MgZnSe2 [P-4m2], Li on Mg's site, an ordered alloy; DD-RSH-CAM (remark: this method missed its lab check); transition level (+/−) above Ev: 0.81 eV; transition level (+/−) below Ec: 2.94 eV
β-silicon nitride, substitutional bismuth impurity at the silicon site (Bi_Si), charge 0, spin 1/2, about Cs symmetry, nucleus: Bi with 4 N at 2.09 to 2.11 Å, part of the defect, 2.11 Å from the atom with the most spin; PBEsol on HSE06 geometries (remark: this charge is never the stable one; the isotropic part lacks core polarization); A_iso(²⁰⁹Bi): 22504 MHz; anisotropic ²⁰⁹Bi hyperfine constant b (A∥ = a + 2b): -19.1 MHz
diamond (carbon), selenium at a substitutional site (Se_C), charge -1, spin 1/2, about Cs symmetry, nucleus: C with 4 C at 1.51 to 1.55 Å, 3.78 Å from the atom with the most spin, mean of 2 alike; hybrid DFT (HSE06) (remark: this charge is never the stable one; probably depends on the cell's size); A(¹³C) principal value (smallest in magnitude): 25.9 MHz; intermediate-magnitude principal value of the ¹³C hyperfine tensor: 26.1 MHz; principal ¹³C hyperfine coupling constant of largest magnitude: 29.1 MHz; core polarisation term of the ¹³C isotropic HFCC: -0.54 MHz
antipolar orthorhombic (Pbca) HfO2 with N on 1.56% of the anion sites and F on 1.56% of the anion sites, stress-free, Hf32O62NF cell; DFT (LDA) (remark: not checked against measurements); pseudocubic short-axis length: 4.954 Å; intermediate-length cell edge in the pseudocubic setting: 5.010 Å; longest pseudocubic lattice constant: 5.176 Å
Al₃As₄In [P4̄3m, #215], substitutional ruthenium impurity at the aluminum site (Ru_Al), an ordered alloy; hybrid DFT (HSE06); most positive stable charge state: 1 e
thermal ALD of CuAl2 on Al/Cu-terminated θ-CuAl2(101) from [CuCl]3, then AlH(CH3)2, doses: 10 Pa for 2 s then 100 Pa for 10 s, with 5 s purges; a mean-field microkinetic model on rev-vdW-DF2 (worse than guessing on published processes) (remark: this model missed its lab check; growth may be false or begin too cold, as the functionals may put it too far downhill; growth from the precursor alone may be false; saturation is unsure, as dense layers rebuild the surface; unlimited, CVD-like growth from an endless supply of gas, off the film's composition; the amount may depend on the film's assumed reach; the co-reactant alone keeps depositing its own metal); net growth per cycle (GPC) of Al at 400 °C: 4e+06 atoms/nm²; net growth per cycle (GPC) of Cu at 400 °C: 93 atoms/nm²
wz-GaN:Li,Ta with 16.7% Li and 16.7% Ta as percentages of all cation sites, stress-free, one quasi-random Ga32Li8Ta8N48 cell, uniform polarization reversal through the layered hexagonal structure; DFT (r2SCAN) (remark: not checked against measurements); ferroelectric switching energy barrier: 182.7 meV per formula unit; energy offset of the reversed-polarization state from the starting state, without dopant migration: -8.0 meV per formula unit; spontaneous polarisation along c, taken as half the switched charge: 115.9 μC/cm²
the aqueous cleavage of the Si-Si bond of SiH(SiH3)2-SiH3 (a cluster model of silicon) by water, 2 further explicit waters, in pure water, direct path with no adduct; ωB97M-V/C-PCM//B3LYP-D4 (remark: this method missed its lab check; the change with temperature is unreliable); log10 of the Eyring rate constant per bond (s⁻¹) in pure water at 80 °C: -12.4; log10 of the Eyring rate constant per bond (s⁻¹) in pure water at 160 °C: -9.1
hafnon (hafnium silicate), substitutional copper impurity at the hafnium site (Cu_Hf), charge 0, spin 3/2, about Cs symmetry, nucleus: O with 1 Si at 1.67 Å and 1 Hf at 2.15 Å, 2.88 Å from the atom with the most spin; DD-PBE0 on HSE06 geometries (remark: a lower, rearranged state exists; the ground state is unsure); a_iso(¹⁷O): -17.4 MHz; axial component of the ¹⁷O hyperfine tensor, (A∥ − A_iso)/2: -40.1 MHz; ¹⁷O NQCC: -13.3 MHz; integrated spin magnetization in the atom's Voronoi volume: 0.765 electrons
gaseous BMe3(SMe2), name: (dimethyl sulfide)trimethylboron; G0W0@ωB97X-D3(BJ)//ωB97X-D3(BJ); ionisation energy of occupied level 1, counted from the highest, degenerate levels grouped: 9.7 eV; ionisation energy of occupied level 2, counted from the highest, degenerate levels grouped: 10.0 eV; ionisation energy of occupied level 3, counted from the highest, degenerate levels grouped: 11.8 eV; ionisation energy of occupied level 4, counted from the highest, degenerate levels grouped: 12.6 eV; ionisation energy of occupied level 5, counted from the highest, degenerate levels grouped: 12.7 eV; ionisation energy of occupied level 6, counted from the highest, degenerate levels grouped: 13.6 eV
LiF(100) slab, ligand transfer F* + SiHCl3 → Cl* + SiHFCl2, which hands Cl to a top Li atom (originally bonded to 5 F), 1.18 nm² cell; transition-state theory on r²SCAN+rVV10 (remark: this method missed its lab check on barriers; the saddle may be that of another motion); log10 of the rate per empty site in s⁻¹ for gas-phase reactant at 1 Torr crossing the barrier at 150 °C: -5.2; log10 of the rate per empty site in s⁻¹ for gas-phase reactant at 1 Torr crossing the barrier at 250 °C: -4.0; log10 of the rate per empty site in s⁻¹ for gas-phase reactant at 1 Torr crossing the barrier at 350 °C: -3.2; base-10 logarithm of the forward rate constant in s⁻¹ at 150 °C, with the adsorbed state as the initial state: 2.1; base-10 logarithm of the forward rate constant in s⁻¹ at 250 °C, with the adsorbed state as the initial state: 4.0; base-10 logarithm of the forward rate constant in s⁻¹ at 350 °C, with the adsorbed state as the initial state: 5.2
gaseous GeCl3(NC4H8), name: trichloro(pyrrolidino)germane; binary-encounter-Bethe (BEB) theory on G0W0 levels//ωB97X-D3(BJ) (remark: this method missed its lab check); maximum of the total ionization cross section σ_ion(E) for electron collisions: 25.9 Å²
the aqueous cleavage of the B-O bond of BF2-OSi(OH)3 (a cluster model of borosilicate glass) by water (helped by NH3), 3 further explicit waters, etchant at 1 mol/L, associative path; r²SCAN-D4/SMD//B3LYP-D4 (remark: this method missed its lab check; rough, as its top isn't a saddle); maximum Gibbs energy rise from the reactants or any minimum to a later transition state at 25 °C: 73.7 kJ mol⁻¹; log10(k_Eyring/s⁻¹) per bond at 25 °C with 1 mol/L etchant: -0.1
hydroxylated m-ZrO₂(1̄11) (4.5 bridging OH nm⁻²), reaction O-H* + TaCl5 → O-TaCl4* + HCl (first ligand exchange), 1.33 nm² cell; r²SCAN+rVV10 (remark: a more strongly bound state lies off this path); change in the pre-reaction adsorption energy on including ZPE: 0.00 eV
a-In–Ga–Zn–O with cation ratio In:Ga:Zn = 10:1:1, O atom (bonded to 2 In and 1 Ga at 1.88 to 2.25 Å), defect-free, quenched sample 6; r²SCAN with semicore states (remark: such values missed their lab check; a learned potential made the glass); nuclear quadrupole coupling constant C_Q of ¹⁷O: 4.54 MHz
fivefold-coordinated site on GaF₃(011̄2), ligand transfer F* + AlH(CH3)2 → H* + AlF(CH3)2, which hands H to a top Ga atom (originally bonded to 5 F), 2.01 nm² cell; ωB97M-V//r²SCAN+rVV10 (remark: r2SCAN+rVV10 missed its lab check on barriers; a barrierless path may exist; a higher saddle may lie on the way; a lower path may exist; the saddle covers only a later part of the step; the saddle covers only part of the step; the saddle may be that of another motion); backward barrier from the adsorbed product state: 0.43 eV
a-In–Ga–Zn–O with cation ratio In:Ga:Zn = 1:4:1, O atom (bonded to 1 In, 1 Ga and 1 Zn; 3.11 Å from the defect) at an O vacancy holding one H (charge +1; as H on metal; the missing O was bonded to 1 In, 1 Ga and 2 Zn; nearest metals Zn at 1.9 Å, Zn at 1.9 Å, In at 2.2 Å, Ga at 2.5 Å and Ga at 3.6 Å); DFT (r2SCAN) (remark: not checked against measurements; a learned potential made the glass; without the cell's charged background, about 0.2 eV higher per unit of positive charge; with the core hole its sign may differ); O 1s binding energy shift in the initial-state approximation, relative to the O mean in the pristine film: -0.15 eV; defect-induced initial-state shift in the O 1s binding energy of the same atom: 0.19 eV
16-formula-unit rock-salt MgO supercell with 2 Sc_Mg and 2 Li_Mg, lowest arrangement found, stress-free, space group C2/m; r²SCAN+rVV10 (remark: not checked against measurements); maximum deviation of oxygen from its ideal crystallographic position: 0.09 Å
tungsten substituting for Sc at the Σ11 (113)[11̄0] symmetric tilt grain boundary in L1₂ Al₃Sc, 1.81 solute atoms per nm²; LAK + Landauer transport (remark: the same calculation in r2SCAN missed its lab check on pure metals' clean boundaries; may not be converged); RA_doped − RA_clean: -0.2 fΩ m²; areal resistance: 1.58 fΩ m²; average electron reflection coefficient: 47.4 %; ballistic Landauer conductance per unit area: 0.3002 ×10¹⁵ S/m²
α-cristobalite SiO2(101) with 4.9 single silanols per nm², O atom (in H5O3Si2; bonded to H and O; accepting an H bond from O, donating an H bond to O) of the adsorbed product of the step O-SiH2(SiH3)* + O3 → O-SiH(SiH3)(OOOH)* (earlier: Si3H8 binds at O-H and loses SiH3 as SiH4), coverage 0.61 per nm²; r²SCAN ΔSCF on r²SCAN+rVV10 geometries (remark: its lab check passed, but had no case like this; the product may have lower forms; less sure, as electrons probably drifted into a level that the hole pulls down); O 1s core ionization energy (relative to the vacuum level of the surface with no adsorbate, calibrated using one experimental peak): 539.39 eV; O 1s core-level shift with respect to the substrate line: 1.42 eV; final-state component of the O 1s CLS (referenced to the substrate line): -0.18 eV
reaction of TaH₃(CH₃O)₂ with H₂ to form TaH₄(CH₃O) and CH₃OH in the gas phase; transition-state theory with Eckart tunneling on PBE0-D3(BJ)//ωB97X-D3(BJ) (remark: the same calculation in ωB97M-V missed its lab check on rates); log₁₀ of the rate coefficient in cm³ molecule⁻¹ s⁻¹ at 100 °C in the high-pressure limit: -34.4; log₁₀ of the rate coefficient in cm³ molecule⁻¹ s⁻¹ at 200 °C in the high-pressure limit: -28.5; log₁₀ of the rate coefficient in cm³ molecule⁻¹ s⁻¹ at 300 °C in the high-pressure limit: -24.8; log₁₀ of the rate coefficient in cm³ molecule⁻¹ s⁻¹ at 400 °C in the high-pressure limit: -22.6
amorphous In-Zn-O with In:Zn = 1:1, Zn atom (with a share of the trapped electrons; neighbours O at 1.95, 1.98 and 2.05 Å; nearest metal In at 2.64 Å; 1.61 Å from the defect) at an O vacancy (charge 0; the missing O was bonded to 3 In and 1 Zn; nearest metals Zn at 1.6 Å, In at 2.0 Å, In at 2.0 Å, In at 2.9 Å and In at 3.1 Å); HSE06 ΔSCF on r²SCAN geometries (remark: not checked against measurements; a learned potential made the glass); Zn 2p core-level binding energy shift relative to the Zn average in the defect-free film: 0.31 eV
N₂H₄(a) → 2 NH₂(a) over Rh(100); RPBE//rev-vdW-DF2 (remark: not checked against measurements); ΔEr (each adsorbed species calculated separately): -1.78 eV
a-In–Ga–Zn–O with cation ratio In:Ga:Zn = 1:1:2, Zn atom (bonded to 4 O; 3.07 Å from the defect) at interstitial H (charge +1; as a hydroxyl; nearest metals Zn at 2.3 Å, Zn at 2.4 Å, Ga at 2.8 Å, Zn at 3.1 Å and Ga at 3.2 Å); DFT (r2SCAN) (remark: not checked against measurements; a learned potential made the glass; without the cell's charged background, about 0.2 eV higher per unit of positive charge; with the core hole its sign may differ); Zn 1s binding energy shift in the initial-state approximation, relative to the Zn mean in the pristine film: 0.40 eV; defect-induced initial-state shift in the Zn 1s binding energy of the same atom: 0.11 eV
Mo (molybdenum) [Im3̄m, #229], pair of substitutional copper (replacing molybdenum) and interstitial boron atoms, 108-site supercell, 3.51 Å apart, sharing 2 host neighbours, B beside 6 Mo; DFT (r2SCAN); closest B-Mo contact: 1.98 Å
acetic acid attack in water that cleaves the Ta–O bond of a TaO(OH)₂-OTaO(OH)₂ cluster used to model Ta₂O₅, 3 further explicit waters, etchant at 1 mol/L, a path on which the metal first binds the new group; B3LYP-D4/C-PCM (remark: this method missed its lab check; the metal has fewer neighbors than in many solids, so may react far more easily than its film; the metal may hold too few waters; ωB97M-V's barriers on metals are below measured ones; forms with a further bridge, which can be much lower, were left out); Gibbs energy change at 25 °C on going from the structure at the foot of the ωB97M-V barrier to the one at its top: 46.6 kJ mol⁻¹
a-In–Ga–Zn–O with cation ratio In:Ga:Zn = 3:1:1, Zn atom (bonded to 3 O; to 4 O without the defect; 3.50 Å from the defect) at an O vacancy with one H 3.9 Å away (charge -1; as H on metal; the missing O was bonded to 2 In and 1 Zn; the metals nearest to the vacant site are Ga at 1.1 Å, Zn at 1.8 Å, Zn at 2.0 Å, In at 3.3 Å and Zn at 3.4 Å); LAK on r²SCAN geometries (remark: such values missed their lab check; a learned potential made the glass; it may ionize in a larger cell; metals trap two of the electrons, and in HSE06 such forms are almost never as stable as charge +1); ⁶⁷Zn C_Q: 50.0 MHz
MgAl2O4 spinel [Fd-3m], Au on Al's site; DD-RSH-CAM (remark: this charge state isn't settled); shortest Au–O separation, defect charge +2: 1.95 Å; Au displacement from the ideal lattice site, charge state +2: 0.01 Å; shortest Au–O separation, defect charge +1: 1.98 Å; Au displacement from the ideal lattice site, charge state +1: 0.00 Å; shortest Au–O separation, defect charge 0: 1.98 Å; Au displacement from the ideal lattice site, charge state 0: 0.00 Å
pristine (101) facet of anatase TiO₂, Cl atom (bonded to Cl) of intact adsorbed Cl2, coverage 0.86 per nm²; r²SCAN on r²SCAN+rVV10 geometries (remark: less sure, as electrons probably drifted into a level that the hole pulls down); Q_Bader of Cl (final state, incl. core-hole charge): 0.41 e; change in adsorbate Bader electron population from the ground state to the core-hole state (overestimates electron transfer): 0.44
Ge (germanium), antimony–arsenic defect pair (Sb_Ge–As_Ge), in its lowest form at each charge; hybrid DFT (HSE06); relaxation volume ΔV_rel of the 0 charge state: 13.2 Å^3; rate of change of formation energy with (001) in-plane biaxial tensile strain at charge 0: -78 meV/%; minimum ∂E_form/∂ε over orientations, uniaxial tension along [110] with lateral relaxation, charge state 0: -59 meV/%; rate of change of the formation energy with uniaxial-stress tensile strain along [110], q = 0, highest value over orientations: -17 meV/%
Al at the Σ7 (321)[-111] symmetric tilt grain boundary in fcc Ir, one solute atom per 0.83 nm²; RPBE (remark: only its sign in r2SCAN was checked against measurements); Rice-Wang change in work of separation per solute atom, solute left in its as-cleaved position (negative if embrittling): -0.30 eV
Nb on Mo's site beside Cl on S's site in free-standing monolayer 2H-MoS₂; r²SCAN+rVV10 (remark: not checked against measurements); binding energy Eb for neutral defects (> 0 is attractive): 1.75 eV